DFT results

When Y2RuNi3Ga4 [#115] is calculated with r²SCAN, the average DOS within approximately ±0.4 eV of the Fermi level is 0.548 states/eV per atom.

When the neutral La vacancy (V_La) (next to 4 Al and 4 Mg) in MgLa3Al2 [#164] (48 atoms per supercell) is calculated with MGGAC, the average DOS within approximately ±0.4 eV of the Fermi level is 0.625 states/eV per atom.

When the neutral Ga vacancy (V_Ga) (5-fold site) in Sr2Au4Ga3Al [#115] (30 atoms per supercell) is calculated with r²SCAN, the average DOS within approximately ±0.4 eV of the Fermi level is 0.425 states/eV per atom.

We ran HSE06 on the neutral Ti vacancy (Vac_Ti) (site 4 of 5) in Ti5V3C4 [#8] (36 atoms per supercell) and found that its average DOS within approximately ±0.4 eV of the Fermi level is 0.468 states/eV per atom.

We ran HISS on a nanosheet of Nb2Se3 and found that its average DOS within approximately ±0.4 eV of the Fermi level is 0.283 states/eV per atom.

When neutral interstitial B (B_i) in Mg14NiSn [#187] (32 atoms per supercell) is calculated with HSE06, the average DOS within approximately ±0.4 eV of the Fermi level is 0.320 states/eV per atom.

We ran r²SCAN+D3(BJ)-ATM on Zr substituting for W (next to 2 Mo, 1 Nb and 5 W) in NbW4Mo [C2/m] (1 in 24) (remark: doubtful) and found that its average DOS within approximately ±0.4 eV of the Fermi level is 0.438 states/eV per atom.

When Zn substituting for Mg (site 5 of 5) in Mg15Y [P-6m2] (1 in 30) is calculated with HISS, the average DOS within approximately ±0.4 eV of the Fermi level is 0.376 states/eV per atom.

We ran MS-PBEl on Pb at the Pt position (Pb_Pt) in Y8Pt3PSe4 [#166] (1 out of 6) and found that its average DOS within approximately ±0.4 eV of the Fermi level is 0.573 states/eV per atom.

We ran r²SCAN on ZrIrFe [#74] and found that its average DOS within approximately ±0.4 eV of the Fermi level is 0.747 states/eV per atom, its spin polarization ratio near the Fermi energy is -20.56 % and its largest local magnetic moment (spin contribution) is 2.770 μ_B.

We ran r²SCAN on a neutral Co-on-Zr antisite defect (Co_Zr) in Hf2Zr2Co2In5 [#10] (33 atoms per supercell) (remark: doubtful) and found that its average DOS within approximately ±0.4 eV of the Fermi level is 0.520 states/eV per atom, its spin polarization ratio near the Fermi energy is -2.72 %, its total magnetization of the cell is 4.26 μ_B and its largest local magnetic moment (spin contribution) is 2.072 μ_B.

We ran PBEsol on Ti at the Sc position (Ti_Sc) in Sc2Pt9Ni [#123] (1 out of 4) and found that its average DOS within approximately ±0.4 eV of the Fermi level is 0.965 states/eV per atom.

We ran r²SCAN+D3(BJ) on Mo3VS6Se2 [#156] and found that its average DOS within approximately ±0.4 eV of the Fermi level is 0.143 states/eV per atom, its spin polarization ratio near the Fermi energy is -24.77 % and its largest local magnetic moment (spin contribution) is 1.072 μ_B.

We ran r²SCAN+rVV10 on FeIr6Pt [P4/mmm] and found that its average DOS within approximately ±0.4 eV of the Fermi level is 1.014 states/eV per atom, its spin polarization ratio near the Fermi energy is 15.17 % and its largest local magnetic moment (spin contribution) is 3.192 μ_B.

We ran TM on Zr6Cu2PN [#12] and found that its average DOS within approximately ±0.4 eV of the Fermi level is 0.719 states/eV per atom.

We ran r²SCAN on Eu substituting for Y in perovskite YTiO3 [Pnma] (1 in 8) and found that its average DOS within approximately ±0.4 eV of the Fermi level is 0.295 states/eV per atom, its spin polarization ratio near the Fermi energy is 97.63 %, its total magnetization of the cell is 14 μ_B and its largest local magnetic moment (spin contribution) is 6.590 μ_B.

We ran HSEsol on Ge at the As position (Ge_As) in BaCu6As2 [#123] (1 out of 8) and found that its average DOS within approximately ±0.4 eV of the Fermi level is 0.204 states/eV per atom.

We ran r²SCAN on Au substituting for Rh (site 1 of 3) in La2Rh4Ge3Si [P-4m2] (1 in 16) and found that its average DOS within approximately ±0.4 eV of the Fermi level is 0.597 states/eV per atom.

When Re at the Si position (Re_Si) (next to 6 Co and 3 Ti) in TiCoSi [#157] (1 out of 9) is calculated with HSE06, the average DOS within approximately ±0.4 eV of the Fermi level is 0.428 states/eV per atom.

When Zn at the In position (Zn_In) (site 2 of 2) in CoIn [#191] (1 out of 18) is calculated with r²SCAN, the average DOS within approximately ±0.4 eV of the Fermi level is 0.533 states/eV per atom, the spin polarization ratio near the Fermi energy is -46.31 % and the largest local magnetic moment (spin contribution) is 1.717 μ_B.

We ran HSE06+D3(BJ) on HfTi2Te2Se4 [#15] and found that its average DOS within approximately ±0.4 eV of the Fermi level is 0.155 states/eV per atom.

We ran rMGGAC on NbVF6 [#225] (remark: not the ground state) and found that its average DOS within approximately ±0.4 eV of the Fermi level is 0.653 states/eV per atom, its spin polarization ratio near the Fermi energy is -54.28 % and its largest local magnetic moment (spin contribution) is 2.621 μ_B.

We ran MS1 on a neutral Cu-on-Ta antisite defect (Cu_Ta) (next to 8 Al and 4 Cu) in Ta2CuAl5 [#123] (32 atoms per supercell) and found that its average DOS within approximately ±0.4 eV of the Fermi level is 0.397 states/eV per atom.

We ran HSE06+D3(BJ) on the neutral Hf vacancy (V_Hf) (next to 3 S, 2 Se and 1 Te) in Hf3S2SeTe3 [#8] (27 atoms per supercell) (remark: doubtful: the cell, or its vacuum, may be too small for this result) and found that its average DOS within approximately ±0.4 eV of the Fermi level is 0.010 states/eV per atom.